amorphous multicomponent oxide with In, Ga and Zn cations in a mole ratio of 2:1:2, H atom (of a hydroxyl; nearest O at 0.989 and 1.64 Å; its O has Zn at 2.04 Å (which has 5 O), Zn at 2.08 Å (4 O), In at 2.26 Å (5 O)) at interstitial H (charge -1; as a hydroxyl; nearest metals Zn at 2.4 Å, Zn at 2.5 Å, In at 2.7 Å, In at 2.9 Å and In at 3.0 Å)
functional: LAK on r2SCAN geometries
remark: such values missed their lab check, which had only other elements; a learned potential made the glass; it may ionize in a larger cell; metals trap two of the electrons, and in HSE06 such forms are almost never as stable as charge +1; includes a lasting rearrangement of the glass
²H quadrupole coupling constant C_Q: 0.216 MHz
quadrupole asymmetry parameter η: 0.05

Ir(111) (clean), band of the scissor of CH2 bonded to C and Ir (mixed with the antisymmetric deformation of CH3 bonded to C; one mode per cell) at the reacting site before the step Et* + H* → C2H6 (earlier: C2H6 dissociates at a bond to H), cell covering 1.0 square nanometres
functional: DFT-PBEsol
remark: not checked against measurements
per-cell infrared absorption intensity for light polarized normal to the surface: 2.0 km/mol

corundum (Al2O3), Si(Al)-Ga(Al) associate, charge-state-specific ground-state geometry
functional: DFT-HSE06
remark: not checked against measurements
relaxation volume (charge state +1, electron reservoir at the VBM): 0.3 Å3
relaxation volume at charge +1, Fermi level at the bottom of the conduction band: 8.6 Å3
sensitivity of the defect formation energy to biaxial tensile strain in the (001) plane, charge state +1, electron chemical potential at the VBM: 72 meV/%
strain derivative of the defect formation energy for uniaxial stress along [100] (tensile strain positive), charge state +1, EF at the VBM, minimum over defect orientations: 22 meV/%
max. dE_f/dε over orientations (uniaxial stress ∥ [100], tensile ε > 0, q = +1, EF = E_VBM): 29 meV/%

rutile GeO2 (P42/mnm) with F/(F+O) = 3.12% (2.2×10²¹ cm⁻³), periodic arrangement of neutral dopant atoms, cell size and shape as in the undoped r2SCAN bulk
functional: DFT-r2SCAN
remark: not checked against measurements
spin-orbit-induced change in the band-filling energy EF − Ec of the undoped host at equivalent rigid-band electron doping: 0.000 eV